First-principles data

Q: What does r²SCAN with half a core hole give for an O atom (neighbours Zn at 1.89 Å (which has 4 O), In at 2.22 Å (6 O), In at 2.23 Å (6 O), In at 2.27 Å (6 O)) in InGaZnO4 in the amorphous state (defect-free, quenched sample 8, 1 eV broadening, energy scale calibrated to ZnO's measured peak) (remark: not checked against measurements; a learned potential made the glass)?
A: The O K-edge absorption intensity at the top of peak 1 of 4 (as a cross section) is 1.49 Mb, the oxygen K-edge photoabsorption cross section at peak 2 of 4 is 1.17 Mb, the O K-edge XANES peak cross-section (peak 3 of 4) is 0.69 Mb and the O K-edge NEXAFS peak height (absolute cross section, 4th of 4 peaks) is 0.35 Mb.